Relaxed structures from a DFT study of O on P's site at the P core of the 30° Shockley partial in GaP (F-43m)

They can include metastable forms and reference structures, such as a clean host or a free molecule. Learned potentials proposed many of the starting structures, and made any amorphous part.

The defect in the dipole's cell (Ga288OP287, charge -2, net moment 1 μB), relaxed in r2SCAN:
576
Lattice="20.6184 -18.908 0.9328 19.5518 18.908 -0.8187 0 0 15.4207" pbc="T T T"
P 12.014 9.041 -0.329
Ga 27.622 9.861 -0.293
P 16.539 5.895 -0.171
Ga 25.444 6.679 -0.205
P 18.745 9.034 -0.157
P 25.416 9.036 -0.212
Ga 14.258 9.821 -0.217
Ga 20.973 9.819 -0.156
P 14.28 12.189 -0.193
Ga 23.201 12.975 -0.163
Ga 16.593 3.534 -0.109
Ga 23.286 3.527 -0.097
P 23.227 5.886 -0.15
Ga 18.768 6.673 -0.144
P 20.975 12.18 -0.124
Ga 16.523 12.966 -0.124
P 23.197 15.339 -0.093
P 16.58 15.326 -0.039
Ga 18.821 16.12 -0.016
Ga 12.419 -2.765 0.185
Ga 25.818 -2.753 0.23
P 10.224 -3.571 0.296
P 28.167 -6.675 0.403
Ga 10.27 -5.916 0.366
P 30.423 -3.446 0.391
Ga 30.406 -5.834 0.489
P 8.058 -6.705 0.551
Ga 5.816 -2.647 0.606
O 5.771 -0.704 0.629
Ga 32.694 -2.696 0.829
Ga 4.075 0.203 0.898
P 39.617 -0.423 1.082
Ga 37.431 0.397 1.132
P 32.88 -0.35 1.234
P 4.201 2.611 1.224
Ga 33.174 3.61 1.441
P 6.431 5.831 1.443
Ga 6.441 3.437 1.459
P 33.204 5.961 1.468
Ga 8.665 6.654 1.542
P 30.96 2.889 1.605
Ga 28.761 6.738 1.595
P 28.744 9.082 1.604
Ga 10.898 9.864 1.572
P 10.978 2.715 1.681
Ga 13.208 3.523 1.746
P 13.166 5.893 1.674
P 26.562 5.902 1.714
Ga 15.402 6.675 1.742
P 15.388 9.04 1.722
Ga 24.302 9.82 1.722
P 8.831 -0.463 1.751
P 17.727 2.745 1.835
P 24.404 2.742 1.835
Ga 19.948 3.526 1.845
Ga 26.614 3.539 1.771
P 19.89 5.885 1.79
Ga 22.112 6.671 1.778
P 22.082 9.029 1.767
Ga 17.623 9.818 1.769
P 17.635 12.18 1.803
P 24.285 12.175 1.75
Ga 19.868 12.963 1.816
P 15.638 -0.398 1.946
P 28.888 -0.39 1.878
Ga 11.055 0.351 1.86
Ga 17.844 0.386 1.947
Ga 24.521 0.382 1.932
P 19.906 15.321 1.9
Ga 22.133 16.115 1.883
P 22.308 -0.413 1.965
P 18.026 -16.143 2.131
Ga 20.261 -15.359 2.117
P 20.219 -3.554 2.091
P 13.541 -3.548 2.118
Ga 15.746 -2.757 2.072
Ga 22.445 -2.773 2.105
P 20.311 -12.996 2.186
Ga 15.872 -12.179 2.219
Ga 22.552 -12.227 2.22
P 22.561 -9.859 2.226
P 15.867 -9.822 2.227
Ga 18.091 -9.048 2.2
P 18.059 -6.688 2.167
P 24.78 -6.707 2.238
Ga 13.598 -5.902 2.198
Ga 20.285 -5.915 2.168
P 26.968 -3.54 2.201
Ga 9.089 -2.759 2.209
Ga 29.2 -2.709 2.241
Ga 30.944 0.629 2.24
Ga 24.797 -9.074 2.29
Ga 11.413 -9.047 2.309
P 11.388 -6.699 2.281
Ga 27.013 -5.903 2.302
P 29.287 -9.868 2.418
P 31.532 -6.662 2.451
Ga 6.923 -5.882 2.467
P 6.889 -3.516 2.506
Ga 33.784 -5.906 2.657
P 33.837 -3.543 2.739
Ga 36.105 -2.775 2.832
P 2.81 -0.437 2.82
Ga 0.599 0.381 2.881
P 36.347 -0.418 3.047
Ga 34.154 0.366 3.138
P 34.261 2.758 3.326
P 7.618 2.705 3.447
Ga 32.095 6.75 3.408
Ga 29.89 3.704 3.542
P 9.813 5.892 3.502
P 29.86 6.028 3.526
P 12.03 9.07 3.526
Ga 27.623 9.857 3.539
Ga 9.841 3.521 3.57
Ga 12.041 6.696 3.579
Ga 25.447 6.684 3.646
P 25.415 9.039 3.637
Ga 14.269 9.842 3.639
Ga 7.888 0.337 3.697
P 14.359 2.749 3.702
P 27.73 2.759 3.691
Ga 16.586 3.528 3.743
P 16.534 5.891 3.684
P 23.231 5.886 3.703
Ga 18.763 6.668 3.711
P 18.741 9.028 3.698
Ga 20.968 9.812 3.7
P 14.284 12.209 3.664
P 20.97 12.17 3.734
Ga 16.528 12.979 3.735
Ga 23.194 12.957 3.702
P 12.252 -0.406 3.824
Ga 14.464 0.386 3.829
Ga 27.798 0.375 3.82
P 21.071 2.736 3.783
Ga 23.285 3.526 3.757
P 16.581 15.34 3.827
P 23.218 15.308 3.777
Ga 18.826 16.134 3.847
P 18.967 -0.406 3.889
P 25.601 -0.409 3.897
Ga 21.182 0.376 3.882
P 21.377 -16.161 4.03
P 16.869 -3.542 4.013
Ga 12.406 -2.757 4.029
Ga 19.087 -2.764 4.003
Ga 16.923 -15.351 4.076
Ga 23.643 -15.421 4.054
P 16.973 -12.985 4.134
P 23.677 -13.038 4.135
Ga 19.202 -12.208 4.118
P 19.206 -9.843 4.129
Ga 21.439 -9.072 4.147
P 14.717 -6.68 4.127
P 21.412 -6.707 4.109
Ga 16.935 -5.9 4.089
Ga 23.644 -5.927 4.149
P 10.216 -3.57 4.127
P 23.582 -3.564 4.059
Ga 25.81 -2.761 4.093
P 25.928 -9.86 4.234
P 12.53 -9.809 4.23
Ga 14.75 -9.035 4.159
Ga 10.264 -5.916 4.207
P 30.437 -3.443 4.242
Ga 25.914 -12.236 4.257
Ga 28.167 -9.054 4.321
P 28.171 -6.672 4.257
Ga 30.411 -5.833 4.342
P 8.048 -6.699 4.362
Ga 5.869 -2.765 4.529
Ga 32.728 -2.729 4.672
Ga 31.007 0.629 4.723
P 5.974 -0.424 4.792
Ga 3.838 0.409 4.795
P 39.656 -0.408 4.939
Ga 37.437 0.392 5.006
P 33.057 -0.407 5.079
P 4.12 2.757 5.078
Ga 6.399 3.531 5.272
Ga 33.192 3.617 5.271
P 6.413 5.897 5.277
P 33.211 5.966 5.314
P 30.993 2.876 5.421
Ga 8.663 6.67 5.4
Ga 10.9 9.869 5.43
P 11.007 2.735 5.535
P 13.175 5.907 5.531
Ga 28.754 6.755 5.474
P 28.734 9.1 5.464
Ga 13.224 3.542 5.608
Ga 26.607 3.545 5.607
P 19.886 5.88 5.645
P 26.558 5.907 5.568
Ga 15.408 6.682 5.599
Ga 22.109 6.664 5.632
P 15.391 9.046 5.576
P 22.079 9.021 5.622
Ga 17.626 9.82 5.624
Ga 24.301 9.808 5.58
P 24.293 12.158 5.608
P 9.047 -0.444 5.704
P 29.059 -0.34 5.724
P 17.719 2.742 5.69
P 24.399 2.742 5.691
Ga 19.943 3.52 5.7
P 17.639 12.181 5.657
Ga 19.871 12.967 5.673
Ga 22.151 16.127 5.729
P 15.598 -0.397 5.789
P 22.292 -0.416 5.83
Ga 11.202 0.384 5.775
Ga 17.819 0.382 5.793
Ga 24.495 0.382 5.809
P 19.92 15.326 5.754
P 20.217 -3.555 5.947
Ga 15.733 -2.754 5.925
P 18.029 -16.145 5.988
Ga 20.269 -15.366 5.974
P 20.317 -13.001 6.04
P 18.058 -6.689 6.022
Ga 20.284 -5.915 6.024
P 13.525 -3.542 5.968
Ga 22.441 -2.775 5.963
Ga 15.876 -12.175 6.071
Ga 22.563 -12.241 6.069
P 22.567 -9.868 6.079
P 15.868 -9.82 6.081
Ga 18.091 -9.048 6.055
P 11.375 -6.689 6.136
P 24.789 -6.708 6.096
Ga 13.588 -5.898 6.051
P 26.989 -3.524 6.054
Ga 9.123 -2.779 6.064
Ga 29.228 -2.677 6.089
Ga 24.804 -9.082 6.152
Ga 11.406 -9.039 6.167
Ga 27.023 -5.894 6.157
P 29.288 -9.856 6.277
P 31.532 -6.658 6.309
Ga 6.958 -5.964 6.332
P 6.96 -3.635 6.378
Ga 33.783 -5.902 6.522
P 33.827 -3.538 6.617
Ga 36.09 -2.761 6.696
P 2.801 -0.42 6.742
Ga 7.135 0.327 6.801
Ga 0.601 0.385 6.787
P 36.288 -0.397 6.922
Ga 34.074 0.428 7.044
P 7.503 2.674 7.193
P 34.249 2.795 7.188
Ga 32.092 6.733 7.259
Ga 9.779 3.447 7.4
Ga 29.895 3.6 7.377
P 9.781 5.844 7.352
P 29.873 5.959 7.371
Ga 12.015 6.669 7.434
P 12.019 9.05 7.381
Ga 27.624 9.852 7.411
P 27.71 2.773 7.537
P 16.535 5.891 7.541
Ga 25.443 6.675 7.504
P 25.415 9.029 7.496
Ga 14.261 9.826 7.494
P 14.283 12.193 7.517
Ga 27.871 0.419 7.616
P 14.362 2.749 7.563
P 21.068 2.734 7.639
Ga 16.587 3.53 7.603
Ga 23.284 3.524 7.614
P 23.225 5.882 7.56
Ga 18.764 6.667 7.567
P 18.74 9.027 7.554
Ga 20.967 9.808 7.556
P 20.97 12.166 7.589
Ga 16.525 12.97 7.587
Ga 23.194 12.952 7.554
P 23.225 15.303 7.625
P 12.281 -0.407 7.738
P 18.952 -0.408 7.739
P 25.656 -0.399 7.726
Ga 14.484 0.389 7.716
Ga 21.166 0.374 7.738
P 16.584 15.33 7.671
Ga 18.826 16.125 7.697
P 21.376 -16.154 7.9
Ga 23.631 -15.38 7.949
Ga 16.924 -15.346 7.932
Ga 16.93 -5.904 7.942
P 23.589 -3.559 7.912
P 16.863 -3.545 7.863
Ga 12.405 -2.764 7.896
Ga 19.081 -2.767 7.857
Ga 25.818 -2.754 7.941
P 16.973 -12.981 7.988
P 23.675 -13.013 8.017
Ga 19.203 -12.207 7.972
P 19.208 -9.842 7.982
Ga 21.442 -9.072 7.998
Ga 14.745 -9.04 8.012
P 14.71 -6.684 7.978
P 21.415 -6.706 7.962
Ga 23.648 -5.924 8.002
P 10.21 -3.56 8.015
Ga 25.928 -12.256 8.143
P 25.933 -9.873 8.104
P 12.525 -9.822 8.08
P 28.168 -6.672 8.115
Ga 10.261 -5.909 8.074
P 30.424 -3.444 8.102
Ga 28.166 -9.053 8.181
Ga 30.407 -5.832 8.2
P 8.056 -6.719 8.251
Ga 5.899 -2.827 8.342
Ga 32.694 -2.694 8.538
P 6.178 -0.539 8.688
Ga 3.975 0.341 8.721
P 39.629 -0.417 8.795
Ga 37.439 0.397 8.841
P 32.883 -0.348 8.94
P 4.132 2.71 8.947
Ga 33.175 3.611 9.149
Ga 6.422 3.393 9.156
P 6.434 5.806 9.154
P 33.204 5.963 9.175
P 30.96 2.892 9.313
Ga 8.66 6.648 9.257
Ga 28.759 6.74 9.307
P 28.739 9.084 9.319
Ga 10.896 9.861 9.284
P 10.949 2.704 9.383
P 13.159 5.886 9.384
P 26.561 5.901 9.425
P 15.384 9.036 9.433
Ga 24.295 9.797 9.434
P 17.721 2.741 9.546
P 24.404 2.741 9.546
Ga 13.186 3.512 9.455
Ga 26.614 3.539 9.481
P 19.884 5.878 9.501
Ga 15.395 6.67 9.453
Ga 22.106 6.66 9.489
P 22.075 9.014 9.478
Ga 17.62 9.815 9.48
P 24.281 12.142 9.465
P 17.633 12.177 9.514
Ga 19.866 12.961 9.527
P 28.888 -0.39 9.588
Ga 11.028 0.336 9.599
Ga 24.52 0.381 9.642
Ga 19.942 3.52 9.556
P 19.914 15.321 9.608
Ga 22.149 16.113 9.583
P 8.812 -0.53 9.675
P 15.623 -0.401 9.654
P 22.306 -0.415 9.674
Ga 17.833 0.382 9.654
P 18.027 -16.143 9.842
Ga 20.26 -15.357 9.831
P 20.218 -3.556 9.8
P 13.534 -3.548 9.826
Ga 15.74 -2.759 9.781
Ga 22.444 -2.774 9.815
P 20.313 -12.994 9.897
Ga 15.872 -12.179 9.928
Ga 22.552 -12.22 9.935
P 22.562 -9.854 9.94
P 15.866 -9.822 9.935
Ga 18.091 -9.05 9.909
P 18.057 -6.69 9.875
Ga 13.591 -5.903 9.908
Ga 20.285 -5.918 9.878
P 26.968 -3.541 9.912
Ga 30.945 0.632 9.946
Ga 24.802 -9.082 10.01
Ga 11.409 -9.047 10.018
P 11.38 -6.699 9.991
P 24.782 -6.712 9.953
Ga 27.013 -5.904 10.015
Ga 9.088 -2.817 9.976
Ga 29.2 -2.709 9.952
P 29.285 -9.872 10.131
P 31.531 -6.664 10.162
Ga 6.94 -5.974 10.211
P 6.919 -3.654 10.266
Ga 33.783 -5.907 10.367
P 33.834 -3.543 10.449
Ga 36.101 -2.774 10.54
P 2.759 -0.433 10.577
Ga 0.57 0.387 10.628
P 36.346 -0.416 10.755
Ga 34.154 0.366 10.845
P 34.26 2.759 11.036
Ga 32.095 6.749 11.117
P 7.6 2.654 11.165
P 9.803 5.872 11.215
P 29.859 6.029 11.238
P 12.024 9.061 11.237
Ga 9.817 3.494 11.284
Ga 29.89 3.704 11.252
Ga 12.03 6.684 11.29
Ga 14.263 9.837 11.349
Ga 27.627 9.839 11.273
P 14.347 2.743 11.412
P 27.73 2.759 11.402
P 16.529 5.886 11.395
P 23.229 5.882 11.415
Ga 18.759 6.663 11.422
Ga 25.446 6.678 11.36
P 18.737 9.023 11.409
P 25.414 9.031 11.353
Ga 20.964 9.805 11.41
P 14.279 12.204 11.374
P 20.966 12.161 11.443
Ga 23.19 12.945 11.407
Ga 16.523 12.975 11.444
Ga 14.464 0.382 11.548
Ga 27.798 0.375 11.53
P 21.07 2.734 11.492
Ga 16.577 3.524 11.454
Ga 23.284 3.523 11.468
P 16.574 15.336 11.533
P 23.216 15.291 11.48
Ga 18.817 16.131 11.549
P 12.252 -0.416 11.551
P 18.966 -0.407 11.594
P 25.601 -0.41 11.607
Ga 7.842 0.299 11.596
Ga 21.18 0.375 11.589
P 16.869 -3.544 11.72
Ga 12.409 -2.765 11.747
Ga 19.086 -2.766 11.711
P 21.365 -16.154 11.752
Ga 16.923 -15.35 11.787
Ga 23.621 -15.383 11.795
P 16.973 -12.985 11.844
Ga 19.202 -12.208 11.83
P 19.205 -9.843 11.84
P 14.716 -6.682 11.835
P 21.412 -6.708 11.821
Ga 16.934 -5.902 11.797
P 23.582 -3.564 11.769
Ga 25.809 -2.761 11.804
P 23.671 -13.016 11.865
P 12.529 -9.811 11.938
Ga 21.439 -9.074 11.862
Ga 14.749 -9.036 11.868
Ga 10.268 -5.944 11.936
Ga 23.644 -5.927 11.86
P 10.231 -3.606 11.87
Ga 25.929 -12.273 11.985
P 25.935 -9.885 11.953
Ga 28.166 -9.062 12.035
P 28.17 -6.678 11.969
P 30.436 -3.446 11.953
P 8.056 -6.727 12.119
Ga 30.409 -5.836 12.053
Ga 5.866 -2.774 12.224
Ga 32.727 -2.73 12.382
Ga 31.007 0.628 12.429
Ga 3.888 0.361 12.515
P 39.624 -0.411 12.666
Ga 37.416 0.393 12.724
P 5.998 -0.497 12.752
P 33.056 -0.408 12.787
P 4.117 2.721 12.784
Ga 6.4 3.432 13.02
Ga 33.191 3.617 12.981
P 6.422 5.828 13.012
P 33.21 5.966 13.024
P 30.993 2.875 13.13
Ga 8.656 6.647 13.115
Ga 10.894 9.859 13.141
P 13.17 5.899 13.242
Ga 28.756 6.746 13.192
P 28.739 9.088 13.191
P 10.995 2.717 13.252
Ga 13.212 3.533 13.32
Ga 26.607 3.543 13.318
P 26.558 5.904 13.282
Ga 15.403 6.677 13.31
Ga 22.11 6.666 13.342
P 15.387 9.041 13.286
P 22.081 9.024 13.333
Ga 17.622 9.816 13.334
Ga 24.302 9.813 13.292
P 24.295 12.166 13.32
P 29.059 -0.341 13.434
P 17.721 2.742 13.398
P 24.399 2.742 13.401
Ga 19.944 3.521 13.409
P 19.887 5.882 13.355
P 17.633 12.175 13.366
Ga 19.864 12.959 13.378
Ga 22.122 16.114 13.412
P 9.04 -0.448 13.547
P 15.613 -0.398 13.499
P 22.291 -0.416 13.539
Ga 11.204 0.363 13.509
Ga 17.829 0.382 13.502
Ga 24.495 0.381 13.519
P 19.9 15.316 13.455
Ga 15.741 -2.756 13.637
P 18.023 -16.145 13.704
Ga 20.264 -15.364 13.693
P 18.058 -6.689 13.731
Ga 20.283 -5.915 13.734
P 20.217 -3.555 13.656
P 13.535 -3.548 13.681
Ga 22.44 -2.774 13.672
P 20.314 -12.999 13.756
Ga 15.875 -12.176 13.781
Ga 22.561 -12.242 13.799
P 22.566 -9.868 13.799
P 15.867 -9.82 13.79
Ga 18.091 -9.047 13.765
P 24.788 -6.711 13.805
Ga 13.595 -5.903 13.764
P 26.989 -3.526 13.764
Ga 9.126 -2.783 13.781
Ga 29.227 -2.679 13.799
Ga 11.412 -9.051 13.883
Ga 24.805 -9.087 13.861
P 11.386 -6.705 13.857
Ga 27.022 -5.895 13.867
P 29.284 -9.874 13.989
P 31.528 -6.665 14.02
Ga 6.953 -5.931 14.073
P 6.94 -3.588 14.121
Ga 33.778 -5.907 14.232
P 33.823 -3.542 14.327
Ga 36.086 -2.764 14.405
P 2.767 -0.441 14.424
Ga 0.584 0.385 14.502
P 36.274 -0.4 14.639
Ga 34.065 0.427 14.757
P 34.245 2.794 14.9
P 7.505 2.562 14.995
Ga 32.095 6.728 14.972
Ga 7.357 0.127 15.139
Ga 9.775 3.413 15.133
Ga 29.896 3.593 15.089
P 9.774 5.819 15.066
P 29.877 5.951 15.084
Ga 12.01 6.657 15.145
P 27.711 2.771 15.248
Ga 27.872 0.418 15.326
P 21.07 2.736 15.348
P 14.37 2.751 15.271
P 12.322 -0.41 15.449
P 18.958 -0.406 15.45
P 25.656 -0.399 15.436
Ga 14.513 0.393 15.427
Ga 21.17 0.376 15.449
P 21.381 -16.159 15.613
Ga 16.919 -15.345 15.645
P 23.588 -3.557 15.621
P 16.869 -3.545 15.575
Ga 19.085 -2.765 15.568
Ga 23.657 -15.427 15.669
P 16.97 -12.98 15.7
P 23.68 -13.046 15.737
Ga 19.199 -12.205 15.684
P 19.206 -9.841 15.694
Ga 21.439 -9.068 15.711
Ga 14.749 -9.042 15.724
P 14.716 -6.686 15.691
P 21.414 -6.703 15.673
Ga 16.934 -5.904 15.653
Ga 23.646 -5.921 15.709
Ga 25.925 -12.264 15.846
P 25.932 -9.879 15.811
P 12.531 -9.828 15.795
Ga 28.164 -9.058 15.888
